Simulation summary

MEAM (force field) predicts that hcp Ni (P63/mmc) (+0.8% uniaxial strain along [1-100]) has a strain energy of 0.573 meV per atom and an applied uniaxial stress (σ > 0 for tension) of 2.088 GPa. LDA predicts that trigonal ordered MoS0.5SeTe0.5 (#156) (sheared by +6.75% between the [11-20] and [0001] axes) has a strain energy of 5.138 meV per atom and a shear stress of 1.060 GPa. MACE-MPA-0+D3(BJ) (machine-learned potential) predicts that rhombohedral La2O6PbSn (#148) (+2% (0001) biaxial strain) has a strain energy of 9.838 meV per atom and a ⟨σ∥⟩ (tension positive) of 4.772 GPa. PET-OMAD-S+D3(BJ) (machine-learned potential) predicts that cubic perovskite CsCdF3 (Pm-3m) (-2.4% biaxial strain in the (001) plane) has a strain energy of 9.133 meV per atom and a ⟨σ∥⟩ (tension positive) of -3.681 GPa. GGA-PBEsol gives CuAu-ordered Ga2AsSb (P-4m2) (+3% biaxial strain in the (001) plane) a strain energy of 12.24 meV per atom and a ⟨σ∥⟩ (tension positive) of 2.526 GPa. r2SCAN+rVV10 gives rhombohedral antimony telluride (#166) (-1% (0001) biaxial strain) a strain energy of 1.644 meV per atom and a ⟨σ∥⟩ (tension positive) of -0.783 GPa. PET-OMAD-S (machine-learned potential) gives rhombohedral ordered TiTa0.5Nb0.5N2 (#160) (+1.6% equibiaxial strain in (0001), other strain components zero) a strain energy of 9.106 meV per atom and a ⟨σ∥⟩ (tension positive) of 8.791 GPa. rSCAN gives a nanosheet of SSeW (+1.5% in-plane biaxial strain) a strain energy of 6.835 meV per atom and a mean in-plane 2D stress (positive = tensile) of 2.454 N/m. CHGNet 0.3.0 (machine-learned potential) gives hexagonal Fe3Ge2Mn3 (#187) (-4.5% uniaxial strain parallel to [0001]) a strain energy of 7.803 meV per atom and an applied uniaxial stress (σ > 0 for tension) of -4.632 GPa. PET-MAD-S 1.6 (machine-learned potential) predicts that Tl2SrPbI6 (C2/m) (-4.5% biaxial strain in the (001) plane) has a strain energy of 16.94 meV per atom and a ⟨σ∥⟩ (tension positive) of -1.498 GPa. SevenNet-l3i5 (machine-learned potential) gives cubic C5Si3 (#215) (-0.75% (001) biaxial strain) a strain energy of 1.321 meV per atom and a ⟨σ∥⟩ (tension positive) of -3.026 GPa. SevenNet-l3i5 (machine-learned potential) predicts that A15 Nb3Os ([001] axis strained by +2%, remaining dimensions unchanged) has a strain energy of 6.340 meV per atom and an applied uniaxial stress (σ > 0 for tension) of 5.718 GPa. GFN1-xTB (tight binding) predicts that beta-copper(I) chloride (-3% (0001) biaxial strain) has a strain energy of 8.330 meV per atom and a ⟨σ∥⟩ (tension positive) of -2.071 GPa. MACE-MPA-0 (machine-learned potential) gives orthorhombic HfO5Sc2 (#36) ([100] axis strained by -3.6%, remaining dimensions unchanged) a strain energy of 13.92 meV per atom and an applied uniaxial stress (σ > 0 for tension) of -9.177 GPa. GGA-PBEsol predicts that tetragonal Cu3GaIn2Se6 (#115) (+1% (001) biaxial strain) has a strain energy of 0.946 meV per atom and a ⟨σ∥⟩ (tension positive) of 0.660 GPa. CHGNet 0.3.0 (machine-learned potential) gives trigonal ordered Cd0.5Zn0.5Se (#156) (sheared by +4.5% between the [1-100] and [0001] axes) a strain energy of 0.351 meV per atom and a shear stress of 0.173 GPa. SevenNet-l3i5 (machine-learned potential) predicts that trigonal N2VZr (#164) (-1.5% (0001) biaxial strain) has a strain energy of 6.654 meV per atom and a ⟨σ∥⟩ (tension positive) of -6.761 GPa. PET-MAD-S 1.6 (machine-learned potential) predicts that tetragonal AgGeZr (#139) (+1% uniaxial strain parallel to [110]) has a strain energy of 1.401 meV per atom and an applied uniaxial stress (σ > 0 for tension) of 2.347 GPa. GGA-PBEsol gives trigonal HgSeTe2Zn2 (#156) (-2.4% (0001) biaxial strain) a strain energy of 9.475 meV per atom and a ⟨σ∥⟩ (tension positive) of -2.228 GPa. r²SCAN gives In2Ga3AlSb6 (Cm) (+1.2% shear strain between [010] and [100]) a strain energy of 0.456 meV per atom and a shear stress of 0.372 GPa. GFN1-xTB (tight binding) predicts that trigonal AuCu5I6 (#156) (+2% equibiaxial strain in (11-20), other strain components zero) has a strain energy of 8.525 meV per atom and a ⟨σ∥⟩ (tension positive) of 2.133 GPa. GGA-PBEsol predicts that NiAs-type molybdenum mononitride (#194) ([0001] axis strained by +2.25%, remaining dimensions unchanged) (remark: doubtful) has a strain energy of 11.59 meV per atom. GGA-PBEsol predicts that trigonal ordered CuIn0.5Ga0.5O2 (#164) (+2.4% uniaxial strain parallel to [1-100]) has a strain energy of 2.719 meV per atom and an applied uniaxial stress (σ > 0 for tension) of 3.115 GPa. GGA-PBEsol gives orthorhombic ordered Hf0.5Zr0.5VSiGe (#25) ([001] axis strained by -2.25%, remaining dimensions unchanged) (remark: doubtful) a strain energy of 3.928 meV per atom. SevenNet-0 (machine-learned potential) gives trigonal CrMoN4W2 (#156) (-1% (10-10) biaxial strain) a strain energy of 2.147 meV per atom and a ⟨σ∥⟩ (tension positive) of -4.063 GPa. GFN1-xTB (tight binding) predicts that cubic nickel disilicide (#225) (-1.5% uniaxial strain parallel to [110]) has a strain energy of -1.783 meV per atom and an applied uniaxial stress (σ > 0 for tension) of 1.067 GPa. MACE-MPA-0 (machine-learned potential) gives monoclinic IrNi2PtSi4 (#6) (+2% (100) biaxial strain) a strain energy of 8.462 meV per atom and a ⟨σ∥⟩ (tension positive) of 4.863 GPa. Stillinger-Weber (force field) gives rhombohedral ordered HgS0.6Se0.4 (#160) (+2% equibiaxial strain in (0001), other strain components zero) a strain energy of 8.909 meV per atom and a ⟨σ∥⟩ (tension positive) of 2.625 GPa. MACE-MPA-0 (machine-learned potential) predicts that tetragonal Ca2Ge2MgPb (#115) (+2.4% equibiaxial strain in (110), other strain components zero) has a strain energy of 8.240 meV per atom and a ⟨σ∥⟩ (tension positive) of 1.802 GPa. PET-OMAD-S+D3(BJ) (machine-learned potential) predicts that rhombohedral ordered Sc0.5In0.5N (#166) (+3% (10-10) biaxial strain) has a strain energy of 23.18 meV per atom and a ⟨σ∥⟩ (tension positive) of 10.12 GPa. PBE+U gives MgZnO2 (P-6m2) (-2.25% biaxial strain in the (10-10) plane, other dimensions held) a strain energy of 11.40 meV per atom and a ⟨σ∥⟩ (tension positive) of -7.211 GPa. GGA-PBE gives a nanosheet of Sb2SnTe4 (-1.5% in-plane biaxial strain) a strain energy of 3.351 meV per atom and a mean in-plane 2D stress (positive = tensile) of -1.564 N/m.